Computed values

gaseous AlH(OH)⁻, singlet, anion of: hydrido(hydroxo)aluminium by ωB97X-D3(BJ) => vibrational wavenumber in the harmonic approximation (mode 1 out of 6, lowest first) 504 cm^-1, vibrational wavenumber in the harmonic approximation (mode 2 out of 6, lowest first) 569 cm^-1, vibrational wavenumber in the harmonic approximation (mode 3 out of 6, lowest first) 649 cm^-1, vibrational wavenumber in the harmonic approximation (mode 4 out of 6, lowest first) 798 cm^-1, vibrational wavenumber in the harmonic approximation (mode 5 out of 6, lowest first) 1307 cm^-1, vibrational wavenumber in the harmonic approximation (mode 6 out of 6, lowest first) 3907 cm^-1
Al(CH3)I2(ads) → AlI2(ads) + CH3(ads) on Mo(111) by rev-vdW-DF2 => aluminum-carbon distance in the activated complex (bond being broken) 2.77 Å, magnitude of the TS imaginary frequency with the slab atoms held fixed 40 cm^-1, q_ads(TS), net Bader charge -0.55 e, change in forward activation energy on including zero-point energy -0.04 eV
non-crystalline InGaZnO4 carrying 6.9 OH per nm² of surface, F atom (bonded to Ga of the surface; accepting an H bond from O) of reacted NF3 (split into FNO (with O from the slab, with no bond to the surface), F (on Ga and Zn) and F (on Ga)), adsorbed at a surface density of 0.86 × 10¹⁴ per cm² by r²SCAN+rVV10 (remark: one small patch, and a learned potential made the glass; the surface is metastable, as it has a lower form; other products may be lower) => bond length between adsorbate F and surface Ga 1.80 Å, hydrogen-bond distance to the H of the donor O–H group 2.09 Å, Δz above the uppermost heavy atom of the adsorbate-free surface 0.3 Å
dissociation of aqueous [YF(H2O)7]²⁺ into [YF(OH)(H2O)6]⁺ and H⁺ by ωB97M-V/SMD//B3LYP-D4 with no outer waters and a literature proton hydration energy (remark: this method missed its lab check; the method's mean absolute error on like measurements is 4.1 log units) => −log Ka at 25 °C 9.0, standard free energy of reaction (ΔG°_r, 25 °C) 51.2 kJ mol⁻¹
substrate-free HfO2 film 6 cation layers thick, cut parallel to the (100) plane of the non-polar Pbcn crystal, indices based on a 4.9 × 5.7 × 5.2 Å unit cell, -3% in-plane biaxial strain, no adsorbates by one-shot HSE06 on r²SCAN+rVV10 orbitals and geometries (remark: not checked against measurements; the film left that phase as it relaxed, and what it became depends on the search) => surface excess energy per unit area, averaged over both sides and referenced to the equally strained crystal 1.607 J/m², energy difference ΔE relative to the undeformed monoclinic (P21/c) bulk crystal 581.8 meV per cation
H-atom loss on electron ionization of gaseous NHBr (products: NBr⁺ + H + 2 e⁻) by B2GP-PLYP-D3(BJ)//ωB97X-D3(BJ) (remark: not checked against measurements; spin-contaminated) => thermochemical threshold at 0 K 13.95 eV
clean anatase TiO2(101) with adsorbed H2S, 0.86 intact molecules per nm² by r²SCAN+rVV10 => d_min(S_ads-Ti_surf) 2.79 Å, shortest H-bond distance r(H···O), adsorbate S-H donor 2.25 Å, largest adsorption-induced change in S-H bond length 0.009 Å
gas-phase dissociative electron attachment e⁻ + ZnCl2(OMe2) → ZnCl2⁻ + Me2O by r²SCAN-D4//ωB97X-D3(BJ) (remark: not checked against measurements) => thermochemical threshold at 0 K -0.48 eV
Ca6Cu2Sn7 (C2/m), r²SCAN geometry, b < c < a setting by r²SCAN + Boltzmann transport with a constant mean free path (remark: not checked against measurements) => three-axis-averaged transverse orbital Δρ/ρ(0) at Bℓ = 100 T nm (ℓ the mean free path) 3.6 %, three-axis-averaged transverse orbital Δρ/ρ(0) at Bℓ = 1000 T nm (ℓ the mean free path) 89 %, ordinary (orbital) longitudinal magnetoresistance averaged over three axes at a field–mean-free-path product of 100 T nm 1.8 %, ordinary (orbital) longitudinal magnetoresistance averaged over three axes at a field–mean-free-path product of 1000 T nm 24 %
Sb in place of one Ir atom 2.3 Å below the Al/Ir-terminated IrAl(110) surface by RPBE on rescaled rev-vdW-DF2 geometries (remark: the same calculation in rev-vdW-DF2 missed its lab check on pure metals) => ΔE_sub (Sb from SbH3(g) − 3/2 H2(g), Ir to Ir(s)) 2.43 eV, energy of segregation from the corresponding site 4.4 Å deep to this site (negative if favorable) -1.20 eV
β-trisilicon tetranitride (P63/m), Sb_{Si}, charge 0, spin 1/2, about Cs symmetry, nucleus: N with 3 Si at 1.75 Å, 2.92 Å from the atom with the most spin by DD-PBE0 on HSE06 geometries (remark: this charge is never the stable one) => isotropic part of the nitrogen-14 hyperfine tensor 7.32 MHz, nitrogen-14 anisotropic hyperfine parameter (A∥ − a)/2 1.60 MHz, ¹⁴N quadrupole coupling constant e²qQ/h -2.12 MHz, Voronoi atomic spin population ρ 0.045 electrons
rutile tin(IV) oxide (P42/mnm), Al_{Sn}, -1 charge state, excluding phonon scattering by free carriers, isotropic average by r²SCAN + T-matrix and Boltzmann transport (remark: this method missed its lab check on dopants that give free carriers; the defect's scattering is probably a little low) => phonon thermal conductivity at room temperature and a defect density of 1 × 10¹⁷ cm⁻³ 47.1 W/m·K, phonon heat conductivity for 1 × 10¹⁸ defects per cubic centimetre at room temperature 47.0 W/m·K, lattice thermal conductivity κl (300 K, 1e19 defects/cm³) 46.0 W/m·K, lattice thermal conductivity (LTC) with 1 × 10^20 defects/cm^3 at room temperature 38.6 W/m·K, κL at room temperature with 1 × 10²¹ defects/cm³ 20.4 W/m·K
the aqueous cleavage of the Si-O bond of Si(OH)3-OGa(OH)2(H2O) (a cluster model of a silicate of Ga) by water, 3 further explicit waters, in pure water, associative path by r²SCAN-D4/SMD//B3LYP-D4 (remark: this method missed its lab check; the metal has fewer neighbors than in many solids, so may react far more easily than its film; the metal may hold too few waters; forms with a further bridge, which can be much lower, were left out) => Gibbs free energy of activation ΔG‡ at 25 °C for the greatest climb from the reactants or any previously reached minimum 74.3 kJ mol⁻¹, log10 of the Eyring rate constant per bond (s⁻¹) in pure water at 25 °C -0.2
the Σ21 (111) twist grain boundary in fluorite CoSi2 by DFT-r2SCAN (remark: not checked against measurements) => bulk work of separation W_sep for the same planes as the GB 3.34 J/m²
gaseous PtOF, name: fluorooxoplatinum by PBE0-D3(BJ)//ωB97X-D3(BJ) (remark: not checked against measurements) => vertical detachment energy (VDE) of the anion 3.57 eV
V_O near the Al2O3/Ge(001) interface, Al2O3/Ge(001) interface 1 (upper Ge face), 1.4 Å into the a-Al2O3, site coordinated by 1 Al and 1 Ge by HISS (remark: one site in one model; a metastable level in HSE06; includes a wider rearrangement of the stack; the carrier is trapped on other atoms nearby; not converged with the cell's size; a lower structure may be missing; the same calculation in HSE06 missed its lab check) => Et − Ev (+2/+1), Ge 0.52 eV
O vacancy with added N near the amorphous HfO2/amorphous InGa3Zn2O8 interface, 6.3 Å into the a-InGa3Zn2O8 from interface 1 by HISS (remark: one site in one model; a nearby site is lower; a lower state of another sort isn't counted; a lower structure may be missing; not checked against measurements) => passivation energy with respect to molecular N2 for EF at midgap of amorphous InGa3Zn2O8 (exothermic < 0) 1.78 eV, defect passivation energy using NH3 precursor, 3/2 H2 released, mid-gap Fermi level of amorphous InGa3Zn2O8 (negative = energy released) 3.00 eV
gaseous NiF(dmamp), name: (1-dimethylamino-2-methyl-2-propoxo)fluoronickel by ωB97M-V//ωB97X-D3(BJ) (remark: the singlet is spin-contaminated, so the true gap may differ much) => singlet energy relative to the triplet (without ZPE) 0.42 eV
polar o-Hf0.5Zr0.5O2 with 9.38% of the cations replaced by Mn and 4.69% of the O sites left vacant as compensation, σ = 0, Zr15Hf14Mn3O61 SQS (one configuration), monodomain, direction 1 = longest axis, direction 3 = +P defined from the fluorite structure by DFT-r2SCAN (remark: not checked against measurements) => piezoelectric coefficient e33 -0.94 C m⁻², piezoelectric coefficient e31 -0.49 C m⁻², piezoelectric coefficient e32 -1.16 C m⁻², piezoelectric coefficient e15 0.06 C m⁻², piezoelectric coefficient e24 0.77 C m⁻²
bare Ir(111), C atom (in C14H17Ru; bonded to C and Ru, and to 3 Ir of the surface) of reacted Ru(EtCp)2 (split into C14H17Ru (on Ir) and H (on Ir)), coverage 0.98 per nm² by r²SCAN ΔSCF on r²SCAN+rVV10 geometries (remark: its lab check passed, but had no case like this; other products may be lower) => C 1s core-level binding energy relative to EF (calibrated against one experimental peak) 284.17 eV
interstitial H2 molecule in amorphous In-Ga-Zn oxide (In:Ga:Zn = 2:3:1), Fermi level at the CBM, referenced to gas-phase H2 by DD-PBE0 (remark: a learned potential made the glass; not checked against measurements) => spread (1σ) in formation energy over sites adjacent to voids for H2 that stays intact at charge 0 0.15 eV
polar dissociation of an isolated H3PO4 molecule to HOPO2OH⁻ and H⁺ by electron impact, parent molecule: phosphoric acid by ωB97M-V//ωB97X-D3(BJ) (remark: not checked against measurements) => thermochemical threshold at 0 K 14.09 eV
RhH(CO)2(ads) → RhH(CO)(ads) + CO(ads) on Rh(111) by rev-vdW-DF2 (remark: this method missed its lab check) => activation energy from the adsorbed reactant 0.26 eV
dissociation of WCl5 into WCl4 and Cl in the gas phase by r²SCAN-D4//ωB97X-D3(BJ) (remark: not checked against measurements) => bond dissociation energy at 0 K 2.92 eV
near-interface oxygen vacancy in a-Al2O3/a-SiO2, interface 1, depth 3.1 Å into a-SiO2, 2 silicon neighbors by DFT-r2SCAN (remark: one site in one model; includes a wider rearrangement of the stack; the same calculation in HSE06 missed its lab check) => effective correlation energy U_eff at charge state +1 -1.09 eV
La6Ge3I5 (C2/m), r²SCAN geometry, b < c < a setting by LAK (remark: without dispersion, so weakly bound layers or chains may lie too far apart) => vF (Fermi-surface average) 4.38 ×10⁵ m/s
zinc-blende gallium monoarsenide, N_{As}, neutral charge state by DFT-HSE06 => direction-independent on-site spring constant k of nitrogen 11.7 eV/Å²
CH2CC* on Ru(10-11) by rev-vdW-DF2 => Bader charge on the adsorbate (net) -0.77 e, adsorption-induced work function change at a coverage of one adsorbate per 0.93 nm² -0.25 eV, highest harmonic vibrational frequency of the adsorbate 3094 cm^-1
nickel monoaluminide (NiAl) (Pm-3m), ledge along [001] on the (110)-oriented surface, unreconstructed monolayer-high step on vicinal (210) with 6.1 Å wide terraces, second most favorable edge termination in PBEsol at the midpoint of the chemical potential range, 8-fold Ni as its least coordinated atom, Al-deficient by 0.5 atoms per step repeat compared with bulk plus terraces, at the 13-fold coordinated Al atom with a 2.98 Å bond cutoff by DFT-PBEsol => displacement Δz from the ideal bulk site along the outward normal of the vicinal surface 0.01 Å, average relative bond-length change Δd/d_bulk -0.4 %
gas-phase reaction Hdmap → CH3CHCHN(CH3)CH3 + H2O, Hdmap: 1-dimethylamino-2-propanol by ωB97M(2)//PBE0-D3(BJ) (remark: not checked against measurements) => enthalpy change for the reaction at 298 K 43.3 kJ mol⁻¹
dipolar dissociation (DD) channel e⁻ + Co(CO)(NO) → [NO]⁻ + [Co(CO)]⁺ + e⁻ (gas phase) by r²SCAN-D4//ωB97X-D3(BJ) (remark: not checked against measurements) => thermochemical threshold at 0 K 9.58 eV
diamond cubic elemental silicon (Fd-3m), nearest-neighbor N_{Si}–V_{Si} pair, charge-state-specific ground-state geometry by DFT-HSE06 (remark: the spin is unsure) => lowest eigenvalue of the elastic dipole tensor in charge state -1, with the Fermi level at the VBM (positive for lattice expansion) -43.6 eV, median eigenvalue of Pij for q = -1 and EF = Ev (positive = lattice expansion) -24.5 eV, highest principal component of the elastic dipole tensor, P_max (charge state -1, Fermi level at the valence band maximum, positive for expansion of the host) -7.7 eV